RPBE//r2SCAN+rVV10 gives the reaction O-Co(C5H5)* + MeOH → O-Co(OMe)* + CpH (co-reactant's ligand exchange; following O-H* + CoCp2 → O-Co(C5H5)* + CpH; the grafted Co is bonded to one O and one OH of the surface) on silanol-terminated SiO2(101) in the α-cristobalite structure, α_OH = 4.9 OH/nm² (single silanols only) (1.63 nm² slab cell) (remark: r2SCAN+rVV10 missed its lab check on barriers; a spin crossing wasn't calculated; the reference surface isn't in its lowest form; the reference surface relaxed to a lower form) a TS energy vs. separated reactants of 0.85 eV and a reverse activation energy from the adsorbed products of 0.76 eV.